Computed values

monoclinic HfO<sub>2</sub> (space group P2<sub>1</sub>/c, monoclinic), (Ba<sub>Hf</sub> + Ba<sub>Hf</sub>) complex, charge -1, spin 1/2, about C1 symmetry, nucleus: Hf with 7 O at 2.01 to 2.28 Å, 2.01 Å from the atom with the most spin by DD-PBE0 on HSE06 geometries (remark: this charge is never the stable one) → integrated spin magnetization in the atom's Voronoi volume -0.018 electrons
GaP, (H<sub>i</sub> + O<sub>P</sub>) complex, charge +1, spin 1/2, about Cs symmetry, nucleus: Ga with 4 P at 2.35 to 2.36 Å, 3.73 Å from the atom with the most spin, mean of 2 alike by HSE06 (remark: this charge is never the stable one) → integrated spin magnetization in the atom's Voronoi volume 0.019 electrons, s-orbital spin population in the atom's PAW sphere 0.004 electrons, p-projected spin magnetization within the atom's PAW sphere 0.009 electrons, d contribution to the site's PAW-sphere spin magnetisation 0.004 electrons
4H-SiC, (O<sub>i</sub> + Si<sub>C</sub>) complex, 4H polytype, charge -1, spin 1/2, on the hexagonal site of C, about Cs symmetry, nucleus: Si with 3 C at 1.86 to 1.89 Å and 1 Si at 2.22 Å, 2.22 Å from the atom with the most spin by DD-PBE0 on HSE06 geometries (remark: this charge is never the stable one) → integrated spin magnetization in the atom's Voronoi volume 0.175 electrons